{"compound": "trigonal TiPtSe3Te", "space_group": "P3m1, no. 156", "system": "neutral Se_Te, 24-atom cell, from the pure elements", "method": "HSE06+D3(BJ)", "remark": "doubtful: it includes the strain energy of another functional's geometry", "formation energy [eV]": -0.11}
{"compound": "monoclinic Ca5Au2 intermetallic", "space_group": "C2/c, no. 15", "system": "(001) facet, 3.8 Å film", "method": "TASK", "vacuum work function [eV]": 2.24}
{"compound": "Sr2CaBN3", "space_group": "P4/mmm", "system": "(110) surface, 10.4 Å film", "method": "HISS", "IP [eV]": 3.15}
{"compound": "CoPt", "space_group": "R3m", "system": "(11-20) surface, 6.7 Å film", "method": "PBEsol", "computed VBM–CBM gap [eV]": 0.00, "experimental value": "bulk CoPt (P4/mmm): band gap 0 eV (metallic, no gap)"}
{"compound": "tetragonal HfTi2Ga2 intermetallic", "space_group": "P4/mbm, no. 127", "system": "(100) facet, 7.2 Å film", "method": "r²SCAN", "nearest-neighbor distance averaged over all atoms [angstrom]": 2.661, "z_max − z_min of the slab's atomic positions [angstrom]": 5.894, "shortest interatomic distance [angstrom]": 2.584}
{"compound": "cubic In6Al2PtO8 (indium aluminum platinum oxide)", "space_group": "Fm-3m, no. 225", "method": "HSE06", "aggregate compressional wave velocity V_P [km/s]": 5.699, "polycrystalline shear wave velocity [km/s]": 2.991, "elastic Debye temperature θ_D [K]": 409.0}
{"compound": "Li2H6PtO6", "space_group": "P-3", "system": "sheet, 1 layer", "method": "HSEsol", "computed VBM–CBM gap [eV]": 4.95}
{"compound": "monoclinic strontium dialuminate", "space_group": "C2/c, no. 15", "system": "Te_Al (site 1 of 2), 1 in 8", "method": "HSE06", "computed max. energy gap near E_F [eV]": 1.866, "computed highest occupied to lowest unoccupied eigenvalue gap [eV]": 1.866, "net spin magnetization integrated over the cell [μB]": 1, "experimental value": "SrAl4O7 (C2/c): optical gap 5.11 eV (powder, doped with 15% Dy3+, combustion synthesis, UV absorption)"}
{"compound": "Mn2CoAl", "space_group": "F-43m", "system": "Ge substituting for Mn (next to 4 Co and 4 Mn), 1 in 16", "method": "AK13", "net spin magnetization integrated over the cell [μB]": 61.01, "maximum site-projected spin moment [μB]": 3.707}
{"compound": "KNa2Au3P2", "space_group": "R-3m", "system": "neutral Na vacancy, 32-atom cell, from the pure elements", "method": "rev-vdW-DF2", "remark": "doubtful: it includes the strain energy of another functional's geometry", "formation energy [eV]": 1.35}
{"compound": "trigonal HgBiAs (mercury bismuth arsenide)", "space_group": "P3m1, no. 156", "system": "(11-20) facet, 4.1 Å film", "method": "HISS+SOC", "computed VBM–CBM gap [eV]": 0.72}
{"compound": "trigonal SnGe2Se2Te", "space_group": "P3m1, no. 156", "system": "Bi_Ge (site 3 of 4), 25% Bi", "method": "r²SCAN", "length of lattice vector a [angstrom]": 4.065, "cell parameter along the c axis [angstrom]": 22.93, "average distance from the impurity site to the 6 nearest atoms [angstrom]": 3.237, "relative change in mean atomic volume [%]": 2.715}
{"compound": "trigonal Hf2Zr2NbS10 (hafnium zirconium niobium sulfide)", "space_group": "P-3m1, no. 164", "system": "neutral S_Zr, 45-atom cell", "method": "optB88-vdW", "D(E) averaged from about 0.4 eV below to about 0.4 eV above E_F [states/eV per atom]": 0.195}
{"compound": "(010) monoclinic AgH3NBr surface", "space_group": "P2_1/m, no. 11", "system": "8.9 Å film", "method": "vdW-DF2", "computed smallest valence-to-conduction band gap at the same k-point [eV]": 2.302}
{"compound": "LaPtGa2 intermetallic", "system": "(001) surface slab, about 9 Å thick (on the ordered crystal's own axes), with In for the outermost Ga", "method": "HISS", "D(E) averaged from about 0.2 eV below to about 0.2 eV above E_F [states/eV per atom]": 0.579}
{"compound": "triclinic CsLi2YBr6 (cesium lithium yttrium bromide)", "space_group": "P1, no. 1", "system": "neutral V_Br (site 4 of 6), 30-atom cell", "method": "r2SCAN+D3(BJ)", "computed max. energy gap near E_F [eV]": 3.941, "computed highest occupied to lowest unoccupied eigenvalue gap [eV]": 0.720}
{"compound": "Mg4Au3In", "space_group": "R-3m", "system": "Mn substituting for Mg (next to 5 Au, 3 In and 6 Mg), 6.25% Mn", "method": "HSE06", "D(E) averaged from about 0.4 eV below to about 0.4 eV above E_F [states/eV per atom]": 0.265, "spin polarisation in the vicinity of the Fermi level [%]": -8.28, "net spin magnetization integrated over the cell [μB]": 3.971, "maximum site-projected spin moment [μB]": 4.443}
{"compound": "Cd2Zn4S3Se3", "space_group": "P3m1", "system": "neutral S interstitial, 48-atom cell, from the pure elements", "method": "r2SCAN+D4", "formation energy [eV]": 1.54}
{"compound": "InGa3AsSb3", "space_group": "Pmm2", "system": "neutral Sb vacancy (site 2 of 3), 32-atom cell", "method": "HSE06", "computed highest occupied to lowest unoccupied eigenvalue gap [eV]": 0.000}
{"compound": "Au2CuZn4", "space_group": "R-3m", "system": "neutral Cu-on-Zn antisite (13-fold site), 28-atom cell, from the pure elements", "method": "r2SCAN+SOC", "formation energy [eV]": 0.34}
{"compound": "trigonal Ti3Mn8Ga intermetallic", "space_group": "P3m1, no. 156", "system": "Hf_Ti (next to 12 Mn and 4 Ti), 1 in 9", "method": "vdW-DF-cx", "remark": "doubtful: it includes the strain energy of another functional's geometry", "energy of substitution [eV]": 0.14}
{"compound": "orthorhombic HgZnCd2S4 (mercury zinc cadmium sulfide)", "space_group": "Amm2, no. 38", "method": "PBEsol", "mean bond length at the Cd site for 4-fold coordination [angstrom]": 2.521}
{"compound": "trigonal TaPt3S4Se4", "space_group": "P3m1, no. 156", "system": "neutral V_Pt (site 1 of 3), 36-atom cell, from the pure elements", "method": "TM", "remark": "doubtful: it includes the strain energy of another functional's geometry", "formation energy [eV]": 3.57}
{"compound": "RbCl2F", "space_group": "P4/mmm", "system": "neutral Cl vacancy, 32-atom cell", "method": "PBEsol", "remark": "doubtful: two programs disagree under PBEsol", "maximum site-projected spin moment [μB]": 0.504}